DFT results

According to r²SCAN, SnWO5 in I4mm (under 3 GPa) (remark: doubtful) has a hole mass (harmonic mean over directions) of 1.497 m_e.

At the DFT-LDA level, CaSrTi2O6 in Amm2 ((001) in-plane biaxial strain of -3%) shows a hole mass (harmonic mean over directions) of 1.264 m_e, an energy relative to the unstrained cell of 26.46 meV/atom and a mean in-plane stress, positive in tension of -12.88 GPa.

According to LAK, BaO2 in Pnma (under 4.5 GPa) (remark: doubtful) has a hole mass (harmonic mean over directions) of 2.448 m_e.

At the r²SCAN level, KScHf2O6 in Amm2 shows a hole mass (harmonic mean over directions) of 1.782 m_e.